Calculated properties

* Mg3Nb6O11 (P-3m1), Ga substituting for Mg (4-fold site), 1 in 6: DFT (r2SCAN) substitution energy 3.09 eV
* Ca2Zn4InGa3 (C222), Li substituting for Zn (site 1 of 3), 1 in 12: DFT (r2SCAN) density of states within about 0.4 eV of the Fermi level 0.339 states/eV per atom
* Rb4IrO4 (C2/m): DFT (PBEsol) largest spin moment on one atom 1.275 μB
* Pt3Cu4 (No. 12), (100) surface, d_slab = 15.6 Å: MGGAC work function 4.85 eV
* NaTlO (No. 59), Mn(Tl) defect, on 1 of 8 sublattice sites: hybrid DFT (HSE06) (remark: doubtful: the moment doesn't fit the electron count, so bands are partly filled on this k-mesh) calculated widest gap near the Fermi level 0.296 eV, calculated gap between filled and empty levels 0.000 eV, net spin moment of the cell 4.75 μB, largest spin moment on one atom 4.390 μB
* MnFe3 (No. 194), (0001) surface, d_slab = 5.8 Å: TM work function 4.66 eV
* MgYAlGe2 (No. 156): DFT (LDA) (remark: doubtful: it includes the strain energy of another functional's geometry) energy of formation -0.53 eV per atom
* Sc6Se2S3 (No. 12), (010) surface, d_slab = 11.0 Å: DFT (r2SCAN) mean distance to the nearest neighbour 2.568 Å, distance between the film's outermost nuclei 9.546 Å, shortest distance between two atoms 2.501 Å
* Ga4P3Sb (Cm), (010) surface, 7.9 Å film: hybrid DFT (HSE06) electron affinity 3.85 eV
* Ba2Pd4ZnIn3 (No. 21), v(Ba)× defect, 30 atoms per supercell, pure elements as reference: optB88-vdW (remark: doubtful: it includes the strain energy of another functional's geometry) defect formation energy 2.67 eV
* La5YAs6 (C2/m), (010) surface, 19.3 Å film: PET-OMAD-S (machine-learned potential) surface energy 0.89 J/m²
* Rb2SrSn2Se4 (No. 12), (100) surface, d_slab = 7.9 Å: HSE12s ionization potential 5.03 eV